[r2SCAN on HSE06 geometries] 4H-SiC, P_{C}–V_{C} complex, 4H polytype, charge +2, spin 1/2, on the quasi-cubic site of C and the quasi-cubic site of C, about C1 symmetry, nucleus: P with 4 Si at 2.16 to 2.21 Å, part of the defect, 3.56 Å from the atom with the most spin: local spin population from Voronoi analysis = 0.005 electrons
[r2SCAN on HSE06 geometries] beta-Si3N4 (P63/m), P on Si's site next to P on Si's site, charge +1, spin 1/2, about C1 symmetry, nucleus: Si with 4 N at 1.73 to 1.76 Å, 2.94 Å from the atom with the most spin (remark: this charge is never the stable one): local spin population from Voronoi analysis = 0.004 electrons
[DD-PBE0 on HSE06 geometries] ZnGaInO4 (P2/m), Se_{O} defect, Ga and Zn ordered in rows, charge +1, spin 1/2, on the O site with 2 Ga and 2 Zn at a mean 2.03 Å, about Cs symmetry, nucleus: Ga with 3 O at 1.81 to 1.88 Å and 1 Se at 2.33 Å, 2.33 Å from the atom with the most spin, mean of 2 alike (remark: this charge is never the stable one): local spin population from Voronoi analysis = -0.004 electrons
[r2SCAN on HSE06 geometries] Si-I, N_{Si}–Sn_{Si} complex, charge 0, spin 1/2, about C3v symmetry, nucleus: Si with 3 Si at 2.33 to 2.34 Å and 1 Sn at 2.54 Å, 2.54 Å from the atom with the most spin, mean of 3 alike: local spin population from Voronoi analysis = 0.039 electrons
[r2SCAN on HSE06 geometries] rutile SnO2, V_{Sn} defect, charge -3, spin 1/2, about C1 symmetry, nucleus: Sn with 6 O at 1.94 to 2.10 Å, 4.74 Å from the atom with the most spin: local spin population from Voronoi analysis = 0.000 electrons
[HSE06 hybrid DFT] ZrHfO4 (Pc), O_{i}–O_{i} complex, polar orthorhombic phase, Hf and Zr in alternate (001) planes, charge -1, spin 1/2, about C1 symmetry, nucleus: Hf with 8 O at 2.03 to 2.31 Å, 4.31 Å from the atom with the most spin (remark: this charge is never the stable one): local spin population from Voronoi analysis = 0.016 electrons, p-orbital spin population in the atom's PAW sphere = 0.002 electrons, integrated d spin density inside the atomic PAW sphere = 0.013 electrons
[PBEsol on HSE06 geometries] hexagonal La2O3 (P-3m1), F on O's site, charge 0, spin 1/2, on the O site with 6 La at a mean 2.73 Å, about C3v symmetry, nucleus: La with 7 O at 2.31 to 2.76 Å, 3.97 Å from the atom with the most spin, mean of 3 alike (remark: this charge is never the stable one; the defect's images may have set the spin's place): local spin population from Voronoi analysis = 0.008 electrons
[DD-PBE0 on HSE06 geometries] wurtzite GaN (P63mc), interstitial Ti, charge +2, spin 1, about C3v symmetry, nucleus: Ga with 4 N at 1.90 to 2.03 Å and 1 Ti at 2.65 Å, 2.65 Å from the atom with the most spin, mean of 3 alike: local spin population from Voronoi analysis = 0.013 electrons
[DD-PBE0 on HSE06 geometries] alpha-quartz SiO2 (P3221), Al on Si's site next to C on Si's site, charge +1, spin 1, about C1 symmetry, nucleus: Si with 4 O at 1.59 to 1.68 Å, 4.41 Å from the atom with the most spin: local spin population from Voronoi analysis = -0.011 electrons
[r2SCAN on HSE06 geometries] cubic Y2O3 (Ia-3), V_{Y} defect, charge -2, spin 1/2, on the Y site with 6 O at a mean 2.28 Å, about C1 symmetry, nucleus: Y with 6 O at 2.11 to 2.41 Å, 2.41 Å from the atom with the most spin (remark: this charge is never the stable one): local spin population from Voronoi analysis = -0.007 electrons
[HSE06 hybrid DFT] zinc-blende InP, V_{In} defect, charge 0, spin 1/2, about Cs symmetry, nucleus: In with 4 P at 2.55 to 2.56 Å, 4.33 Å from the atom with the most spin (remark: a lower, rearranged state exists; the state is in doubt): local spin population from Voronoi analysis = 0.017 electrons, site-projected net spin of s character (PAW sphere) = 0.006 electrons, p-orbital spin population in the atom's PAW sphere = 0.008 electrons, integrated d spin density inside the atomic PAW sphere = 0.003 electrons
[r2SCAN on HSE06 geometries] monoclinic HfO2 (P21/c), interstitial Co, charge +3, spin 1, about Ci symmetry, nucleus: O with 4 Hf at 2.15 to 2.27 Å, 2.58 Å from the atom with the most spin, mean of 2 alike: local spin population from Voronoi analysis = 0.043 electrons